[LC-ωPBE-D3(BJ)/SMD//B3LYP-D4] aqueous-phase Si–N bond scission by HF + H3O⁺ in the SiCN model cluster Si(NH2)3-N(CH3)2, 3 further explicit waters, etchant at 1 mol/L, its parts already together, associative path (remark: this method missed its lab check; probably overstates the barrier, as another protonated group would leave first; ωB97M-V's Si-N barriers are far below those from measured etch rates): effective activation Gibbs energy at 25 °C (maximum rise above the lowest preceding minimum, reactants included) = 48.4 kJ/mol, log10 of the Eyring rate constant per bond (s⁻¹) at 25 °C and 1 M preassociated etchant = 4.3
[PBE0-D3(BJ)/SMD//B3LYP-D4] the aqueous cleavage of the Si-Cl bond of SiH2(SiH3)-Cl (a cluster model of silicon after a halogen's etch) by acid hydrolysis with H3O⁺, 3 further explicit waters, etchant at 1 mol/L, associative path (remark: this method missed its lab check; probably too high, as the hydronium must stay beside the bond): effective activation Gibbs energy at 25 °C (maximum rise above the lowest preceding minimum, reactants included) = 64.8 kJ/mol, log10 of the pseudo-first-order Eyring rate constant per bond in s⁻¹ at 25 °C and 1 mol/L etchant = 1.4
[LC-ωPBE-D3(BJ)/SMD//B3LYP-D4] the aqueous cleavage of the Ge-O bond of Ge(OH)3-OGeH3 (a cluster model of GeO2) by HCl, 3 further explicit waters, etchant at 1 mol/L, its parts already together, associative path (remark: this method missed its lab check): effective activation Gibbs energy at 25 °C (maximum rise above the lowest preceding minimum, reactants included) = 32.4 kJ/mol, log10 of the Eyring rate constant per bond (s⁻¹) at 25 °C and 1 M preassociated etchant = 7.1
[LC-ωPBE-D3(BJ)/SMD//B3LYP-D4] the aqueous cleavage of the B-O bond of B(OH)F-OSi(OH)3 (a cluster model of borosilicate glass) by H3PO4, 3 further explicit waters, etchant at 1 mol/L, an alternative to the lowest path found, associative path (remark: this method missed its lab check): effective activation Gibbs energy at 25 °C (maximum rise above the lowest preceding minimum, reactants included) = 55.7 kJ/mol
[PBE0-D3(BJ)/SMD//B3LYP-D4] the aqueous cleavage of the Ge-H bond of Ge(GeH3)3-H (a cluster model of germanium) by water, 3 further explicit waters, in pure water, direct path with no adduct (remark: this method missed its lab check; ωB97M-V's barriers for Ge and SiGe are far above those from measured etch rates): effective activation Gibbs energy at 25 °C (maximum rise above the lowest preceding minimum, reactants included) = 188.5 kJ/mol, common logarithm of the transition-state theory (TST) rate per bond per second in pure water at 25 °C = -20.2
[DLPNO-CCSD(T)/CBS//B3LYP-D4 plus ωB97M-V/SMD solvation] the aqueous cleavage of the Si-H bond of Si(SiH3)3-H (a cluster model of silicon) by F⁻, 3 further explicit waters, etchant at 1 mol/L, direct path with no adduct (remark: this method missed its lab check): effective activation Gibbs energy at 25 °C (maximum rise above the lowest preceding minimum, reactants included) = 140.4 kJ/mol, log10 of the pseudo-first-order Eyring rate constant per bond in s⁻¹ at 25 °C and 1 mol/L etchant = -11.8
[ωB97M-V/SMD//B3LYP-D4] aqueous cleavage of the Si-N bond of Si(NHSiH3)3-NH2 (a cluster model of silicon nitride) by NH2OH (by its O), 3 further explicit waters, etchant at 1 mol/L, associative path (remark: this method missed its lab check; ωB97M-V's Si-N barriers are far below those from measured etch rates): effective activation Gibbs energy at 25 °C (maximum rise above the lowest preceding minimum, reactants included) = 72.1 kJ/mol, log10 of the pseudo-first-order Eyring rate constant per bond in s⁻¹ at 25 °C and 1 mol/L etchant = 0.2, log10 of the bimolecular Eyring rate constant per bond (L mol⁻¹ s⁻¹, 25 °C, dilute limit) = 0.2
[PBE0-D3(BJ)/SMD//B3LYP-D4] Si-H bond cleavage in SiH(SiH3)2-H (Si cluster model) by aqueous F⁻, 4 further explicit waters, etchant at 1 mol/L, associative path (remark: this method missed its lab check): effective activation Gibbs energy at 25 °C (maximum rise above the lowest preceding minimum, reactants included) = 105.2 kJ/mol, log10 of the pseudo-first-order Eyring rate constant per bond in s⁻¹ at 25 °C and 1 mol/L etchant = -5.6
[ωB97M-V/SMD//B3LYP-D4] aqueous cleavage of the Si-H bond of SiH(SiH3)2-H (a cluster model of silicon) by F⁻ with NH4⁺, 3 further explicit waters, etchant at 1 mol/L, its parts already together, associative path (remark: this method missed its lab check): effective activation Gibbs energy at 25 °C (maximum rise above the lowest preceding minimum, reactants included) = 100.5 kJ/mol, log10 of the Eyring rate constant per bond (s⁻¹) at 25 °C and 1 M preassociated etchant = -4.8
[LC-ωPBE-D3(BJ)/SMD//B3LYP-D4] reaction of H3PO4 with the zirconium silicate model compound Zr(OH)3-OSi(OH)3 to break the Zr–O bond under aqueous conditions, 3 further explicit waters, etchant at 1 mol/L, an alternative to the lowest path found, a path on which the metal first binds the new group (remark: this method missed its lab check; the metal has fewer neighbors than in many solids, so may react far more easily than its film; the metal may hold too few waters; ωB97M-V's barriers on metals are below measured ones; forms with a further bridge, which can be much lower, were left out): effective activation Gibbs energy at 25 °C (maximum rise above the lowest preceding minimum, reactants included) = 52.4 kJ/mol
[ωB97M-V/C-PCM//B3LYP-D4] aqueous reaction between the F⁻ anion and Si(OH)3-C(SiH3)3 (a cluster analogue of SiC or SiCO) that breaks the Si–C linkage, 3 further explicit waters, etchant at 1 mol/L, an alternative to the lowest path found, associative path (remark: this method missed its lab check): effective activation Gibbs energy at 25 °C (maximum rise above the lowest preceding minimum, reactants included) = 74.8 kJ/mol
[r2SCAN-D4/SMD//B3LYP-D4] the aqueous cleavage of the Si-C bond of SiF3-CH3 (a cluster model of a low-k organosilicate) by F⁻, 3 further explicit waters, etchant at 1 mol/L, an alternative to the lowest path found, associative path (remark: this method missed its lab check; rough, as a constrained structure stands in for a saddle): effective activation Gibbs energy at 25 °C (maximum rise above the lowest preceding minimum, reactants included) = 113.5 kJ/mol